DFT results

* single Al adatom at a close-packed step of Rh(100): transition-state theory on RPBE with PBEsol's prefactor (remark: the same calculation in r2SCAN+rVV10 missed its lab check on barriers) rate constant k(25 °C) per path for terrace hops 0.0016 s⁻¹, rate constant k(100 °C) per path for terrace hops 2.2 s⁻¹, rate constant k(250 °C) per path for terrace hops 8700 s⁻¹, rate constant k(400 °C) per path for terrace hops 860000 s⁻¹
* isolated Zr(ads) at step B (triangular microfacet) of Pd(111): transition-state theory on PBEsol (remark: the same calculation in r2SCAN+rVV10 missed its lab check on barriers; the adatom is metastable, as it's lower once it enters or rearranges the surface; the program warned about an electronic state) rate constant k(25 °C) per path for terrace hops 3e+10 s⁻¹, rate constant k(100 °C) per path for terrace hops 7.6e+10 s⁻¹
* a single Ag adatom at an A step (with a square microfacet) of Hf(0001): transition-state theory on r2SCAN+rVV10 with PBEsol's prefactor (remark: this method missed its lab check on barriers; the slab's magnetism may be an artefact) rate constant k(25 °C) per path for terrace hops 8.6e+09 s⁻¹, rate constant k(100 °C) per path for terrace hops 2.4e+10 s⁻¹
* isolated Ag(ads) at step B (triangular microfacet) of Ru(0001): transition-state theory on PBEsol (remark: the same calculation in r2SCAN+rVV10 missed its lab check on barriers; only a scale, as the barrier is under 3 kT) rate constant k(100 °C) per path for terrace hops 1e+11 s⁻¹, rate constant k(250 °C) per path for terrace hops 2e+11 s⁻¹, rate constant k(400 °C) per path for terrace hops 3e+11 s⁻¹
* a single Ta adatom at a B step (with a triangular microfacet) of Os(0001): transition-state theory on r2SCAN+rVV10 (remark: this method missed its lab check on barriers) rate constant k(25 °C) per path for terrace hops 37 s⁻¹, rate constant k(100 °C) per path for terrace hops 5500 s⁻¹, rate constant k(250 °C) per path for terrace hops 1.6e+06 s⁻¹, rate constant k(400 °C) per path for terrace hops 3.8e+07 s⁻¹
* single In adatom at a type-A step edge (square microfacet) of Ag(111): transition-state theory on PBEsol with r2SCAN+rVV10's prefactor (remark: the same calculation in r2SCAN+rVV10 missed its lab check on barriers; only a scale, as the barrier is under 3 kT) rate constant k(25 °C) per path for terrace hops 1.4e+11 s⁻¹, rate constant k(100 °C) per path for terrace hops 2e+11 s⁻¹, rate constant k(250 °C) per path for terrace hops 3.1e+11 s⁻¹, rate constant k(400 °C) per path for terrace hops 4e+11 s⁻¹
* single Ta adatom at a type-A step edge (square microfacet) of Pt(111): transition-state theory on RPBE with PBEsol's prefactor (remark: the same calculation in r2SCAN+rVV10 missed its lab check on barriers; the adatom is metastable, as it's lower once it enters or rearranges the surface; only a scale, as the barrier is under 3 kT) rate constant k(100 °C) per path for terrace hops 2.2e+11 s⁻¹, rate constant k(250 °C) per path for terrace hops 4.7e+11 s⁻¹, rate constant k(400 °C) per path for terrace hops 7.2e+11 s⁻¹
* single Sn adatom at a type-A step edge (square microfacet) of Cu(111): transition-state theory on PBEsol with r2SCAN+rVV10's prefactor (remark: the same calculation in r2SCAN+rVV10 missed its lab check on barriers; only a scale, as the barrier is under 3 kT) rate constant k(25 °C) per path for terrace hops 2.5e+11 s⁻¹, rate constant k(100 °C) per path for terrace hops 3.4e+11 s⁻¹, rate constant k(250 °C) per path for terrace hops 4.9e+11 s⁻¹, rate constant k(400 °C) per path for terrace hops 6e+11 s⁻¹
* a single Ni adatom at a B step (with a triangular microfacet) of Zr(0001): transition-state theory on r2SCAN+rVV10 with PBEsol's prefactor (remark: this method missed its lab check on barriers; the adatom is metastable, as it's lower once it enters or rearranges the surface; the slab's magnetism may be an artefact; only a scale, as the barrier is under 3 kT) rate constant k(400 °C) per path for terrace hops 2e+11 s⁻¹
* single Co adatom at a type-A step edge (square microfacet) of Mg(0001): transition-state theory on PBEsol with r2SCAN+rVV10's prefactor (remark: the same calculation in r2SCAN+rVV10 missed its lab check on barriers; the adatom is metastable, as it's lower once it enters or rearranges the surface; only a scale, as the barrier is under 3 kT) rate constant k(25 °C) per path for terrace hops 1.2e+11 s⁻¹, rate constant k(100 °C) per path for terrace hops 2e+11 s⁻¹, rate constant k(250 °C) per path for terrace hops 3.7e+11 s⁻¹, rate constant k(400 °C) per path for terrace hops 5.2e+11 s⁻¹
* isolated Bi(ads) at step B (triangular microfacet) of Al(111): transition-state theory on RPBE with r2SCAN+rVV10's prefactor (remark: the same calculation in r2SCAN+rVV10 missed its lab check on barriers) rate constant k(25 °C) per path for terrace hops 1.9e+09 s⁻¹, rate constant k(100 °C) per path for terrace hops 7.2e+09 s⁻¹, rate constant k(250 °C) per path for terrace hops 3.3e+10 s⁻¹
* a single Zn adatom at a close-packed step of Ta(110): transition-state theory on PBEsol (remark: the same calculation in r2SCAN+rVV10 missed its lab check on barriers) rate constant k(25 °C) per path for terrace hops 5.5e+08 s⁻¹, rate constant k(100 °C) per path for terrace hops 2.6e+09 s⁻¹, rate constant k(250 °C) per path for terrace hops 1.6e+10 s⁻¹, rate constant k(400 °C) per path for terrace hops 4.2e+10 s⁻¹